Computed values

adsorbate-free Mo (110) facet, C atom (in C4H4S; bonded to H and C, and to 3 Mo of the surface) of reacted thiophene (rearranged), surface coverage 0.89 nm⁻²; r²SCAN ΔSCF on r²SCAN+rVV10 geometries (remark: its lab check passed, but had no case like this; other products may be lower); core-level C 1s binding energy (from the Fermi level, calibrated to one measured line) 283.80 eV
α-aluminum oxide, C-C pair (C(O)–C(O)), charge -1, C1 symmetry, local vibrational mode: the highest of 2; PBEsol at r²SCAN's lattice (remark: its lab check passed, but had no case like this); harmonic wavenumber 973 cm-1
ZrO2 in Pca21, interstitial Li, with the pure elements as reservoirs; r²SCAN with HSE06 band edges (remark: a lower state may be missing; not checked against measurements); formation energy with Fermi level in mid gap -0.68 eV; most stable charge with Fermi level in mid gap 1 e
antipolar orthorhombic (Pbca) HfO2 with Zr on 25% of the cation sites, with the dopants filling adjacent cation planes in turn, normal to the polar phase's c axis, σ = 0, Hf24Zr8O64 supercell; HSE06 on r²SCAN+rVV10 geometries (remark: not checked against measurements); energy relative to the polar Pca21 phase -11.9 meV per formula unit
amorphous In-Ga-Zn-O (In:Ga:Zn = 3:1:2), O atom (bonded to 1 In, 2 Ga and 1 Zn; 2.99 Å from the defect) at interstitial H (charge -1; as a hydroxyl; nearest metals Zn at 2.3 Å, Zn at 2.5 Å, In at 2.6 Å, In at 2.6 Å and In at 2.9 Å); r2SCAN meta-GGA (remark: not checked against measurements; a learned potential made the glass; it may ionize in a larger cell; metals trap two of the electrons, and in HSE06 such forms are almost never as stable as charge +1; without the cell's charged background, about 0.2 eV higher per unit of positive charge; with the core hole its sign may differ); initial-state O 1s binding-energy shift (relative to its element's mean in the defect-free film) -0.58 eV; initial-state O 1s binding-energy shift (relative to the same atom without the defect) -0.04 eV
splitting of molecularly adsorbed N2 into 2 N adatoms on Ni/Si-terminated NiSi(111); RPBE//rev-vdW-DF2 (remark: the reactant is unbound in this method, so this means little); activation barrier from the adsorbed reactant 1.03 eV
C16 copper dialuminide, Mo at the Al position (Mo(Al)); RPBE (remark: not checked against measurements); lowest principal value of the elastic dipole (positive if it expands the crystal) -3.9 eV; middle principal value of the elastic dipole (positive if it expands the crystal) -1.9 eV; highest principal value of the elastic dipole (positive if it expands the crystal) -0.5 eV
HCl adsorbed on H-terminated Si(100)-(2×1) with one H per dimer atom, associative (non-dissociative) adsorption at 0.85 nm⁻²; rev-vdW-DF2//r²SCAN+rVV10 (remark: not checked against measurements); adsorption energy (negative if bound) -0.17 eV
F_O defect in melt-quenched amorphous InGaZnO4 (quench rate: 270 K/ps), replacing O that had bonds to Ga (1.90 Å), Zn (1.98 and 2.05 Å) and In (2.19 Å), n-type limit (E_F at CBM), ½F2 and ½O2 reservoirs; DD-PBE0 (remark: a learned potential made the glass; not checked against measurements; one site in one model); formation energy (charge +1) -0.34 eV
Rh(PF3)4(ads) on Rh(111); rev-vdW-DF2 (remark: this method missed its lab check; some starts fell apart, so it may be short-lived); formation energy (against Rh(s), HF(g), PH3(g) and H2(g)) -9.41 eV
quartz (silica) in P3_221, no. 154, C-Zr pair (C(Si)–Zr(Si)), charge 0, C1 symmetry, local vibrational mode: the highest of 5, in a phonon gap; r2SCAN meta-GGA (remark: its lab check passed, but had no case like this; the structure may be metastable in r2SCAN); harmonic wavenumber 1027 cm-1; harmonic wavenumber (¹³C in place of ¹²C at the defect's C) 1011 cm-1
beta-silicon nitride, Mg interstitial (Mg(i)), charge state +2, free-carrier scattering neglected, defect concentration 1 × 10²⁰ cm⁻³, directionally averaged; PBEsol (partly with r²SCAN force constants) + T-matrix and Boltzmann transport (remark: the same calculation in r2SCAN missed its lab check on dopants that give free carriers; the defect's scattering is probably a little low; this method makes the pure crystal's conductivity far too high; rough, as an atom is too loosely held to be harmonic); lattice thermal conductivity at 300 K (with only the defect's force-constant change, as if it had no mass) 127 W/(m K)
the product complex of the gas-phase protolysis MoOF4 + HCl → MoOClF3 + HF, singlet; ωB97X-D3(BJ); entropy at 298 K and 1 bar relative to the separated reactants -114.8 J/(mol K); total Hirshfeld charge on the first reactant's atoms -0.03 e
intact Zn–O bond near the amorphous Al2O3/amorphous InGa3Zn2O8 interface, 0.5 Å into the amorphous InGa3Zn2O8 from interface 2, total charge 0, reaction: among the atoms of Zn-O + H2O, a step that breaks O-Al, Al-O and O-H and forms In-O, O-Al and O-H; HISS (remark: one path at one site in one model; a more direct path may be much lower; not checked against measurements); energy of the transition state relative to the neutral site alone and H2O in the gas 0.75 eV
reactant complex of the gas-phase ligand exchange Cu(acac)2 + Zn(C2H5)2 → Cu(C2H5)(acac) + Zn(C2H5)(acac), doublet; acac: acetylacetonate; PW6B95-D3(BJ)//ωB97X-D3(BJ) (remark: not checked against measurements); enthalpy at 298 K relative to the separated reactants -64.5 kJ/mol
aqueous-phase scission of the silicon–oxygen bond in SiF3-OSi(OH)2F (a molecular model for SiO2) by H3PO4, 3 additional explicit H₂O, etchant at 1 mol L⁻¹, alternative pathway (associative) rather than the lowest found; ωB97M-V/SMD//B3LYP-D4 (remark: this method missed its lab check); Gibbs energy barrier at 25 °C (largest rise from the reactants or any minimum reached first) 48.9 kJ/mol